a-In–Ga–Zn–O with cation ratio In:Ga:Zn = 3:1:1, O atom (bonded to 2 In and 1 Ga; 3.82 Å from the defect) at interstitial H (charge -1; as H on metal; nearest metals Zn at 1.6 Å, In at 1.9 Å, In at 3.0 Å, In at 3.4 Å and In at 3.5 Å) by HSE06 on r²SCAN geometries (remark: such values missed their lab check; a learned potential made the glass; usually not the lowest form at this charge) => ¹⁷O QCC (C_Q) 5.03 MHz
amorphous In-Ga-Zn oxide (In:Ga:Zn = 1:3:2), O atom (bonded to 3 Ga at 1.83 to 1.96 Å), defect-free, quenched sample 8 by HSE06 on r²SCAN geometries (remark: such values missed their lab check; a learned potential made the glass) => ¹⁷O QCC (C_Q) -3.71 MHz
amorphous Ga-Zn-O with Ga:Zn = 1:5, O atom (bonded to 3 Ga; 2.74 Å from the defect) at an O vacancy holding two H (charge 0; as two H on metals; the missing O was bonded to 2 Ga and 1 Zn; nearest metals Ga at 1.8 Å, Zn at 2.0 Å, Ga at 2.8 Å, Zn at 3.2 Å and Zn at 3.3 Å) by r²SCAN (remark: such values missed their lab check; a learned potential made the glass; includes a lasting rearrangement of the glass) => ¹⁷O QCC (C_Q) 5.08 MHz, quadrupolar asymmetry 0.48
a-In–Ga–Zn–O with cation ratio In:Ga:Zn = 2:1:3, O atom (bonded to 4 In; 3.67 Å from the defect) at an O vacancy (charge 0; the missing O was bonded to 1 In and 2 Zn; nearest metals Zn at 1.2 Å, In at 1.8 Å, Zn at 2.5 Å, Zn at 3.3 Å and Zn at 3.3 Å) by r²SCAN (remark: such values missed their lab check; a learned potential made the glass) => ¹⁷O QCC (C_Q) -3.45 MHz, quadrupolar asymmetry 0.56